Computed values

Compound; Symmetry; System; Method; Result; experiment
Al2PSb; R3m; at 1 GPa; PBEsol on HSE06 bands with spin–orbit coupling; "electron mobility averaged over all directions at 300 K 356.2 cm2/V·s; basal-plane electron mobility at 300 K 377.1 cm2/V·s; c-axis electron mobility μ_n (300 K) 314.4 cm2/V·s"; -
trigonal magnesium lead sulfide Mg2PbS3; P-3m1; -; PBEsol on HSE06 bands with spin–orbit coupling; "electron mobility averaged over all directions at 300 K 51.27 cm2/V·s; basal-plane electron mobility at 300 K 39.71 cm2/V·s; c-axis electron mobility μ_n (300 K) 74.39 cm2/V·s; hole mobility at 300 K averaged over x, y and z 68.28 cm2/V·s; basal-plane hole mobility at 300 K 41.13 cm2/V·s; hole mobility μ_h along [001] at 300 K 122.6 cm2/V·s"; -
trigonal zinc telluride ZnTe; P-3m1; -; PBEsol on HSE06 bands with spin–orbit coupling; "electron mobility averaged over all directions at 300 K 436.1 cm2/V·s; basal-plane electron mobility at 300 K 609.2 cm2/V·s; c-axis electron mobility μ_n (300 K) 89.92 cm2/V·s; hole mobility at 300 K averaged over x, y and z 145.9 cm2/V·s; basal-plane hole mobility at 300 K 174.8 cm2/V·s; hole mobility μ_h along [001] at 300 K 88.00 cm2/V·s"; "ZnTe (F-43m): hole mobility 0.01 m²/(V s) (300 K, p-type), hole mobility 100 cm²/(V s) (298 K); ZnTe (sphalerite, F-43m): electron mobility 340 cm²/(V s) (298 K); ZnTe (zincblende, F-43m): electron mobility 340 cm²/(V s) (300 K)"
tetragonal AlBN2; P-4m2; at p = 2 GPa; PBEsol on HSE06 bands with spin–orbit coupling; "electron mobility averaged over all directions at 300 K 464.9 cm2/V·s; basal-plane electron mobility at 300 K 466.1 cm2/V·s; c-axis electron mobility μ_n (300 K) 462.6 cm2/V·s"; -